Simulation summary

compound  system  theory  remark  internal electric field along the film normal (positive along the polarization) [MV/cm]
TiN/o-Hf0.5Zr0.5O2/TiN stack in short circuit ((001)-oriented Pca2_1 film, Ti-terminated (111) electrodes)  8-cation-plane film, ordered alloy, TiN (rock salt) strained in-plane to the film, abrupt interfaces, single domain, P referenced to cubic fluorite, Ta replacing the metal in the electrode's interfacial plane at the top interface, P pointing toward the top interface  TASK on r²SCAN+rVV10 geometries  not checked against measurements  2.5
zero-bias MIM junction of FE Hf0.5Zr0.5O2(001) (Pca2_1) with Mo(110) on both sides  8 cation planes thick, ordered alloy, bcc Mo strained to fit the film, abrupt single-domain model, polarization counted from cubic fluorite, with W in place of all the outermost cations and 1 O added for each outermost cation at its top interface, polarized away from the top interface  PBEsol on r²SCAN+rVV10 geometries  not checked against measurements; the film became distorted at an interface  -5.1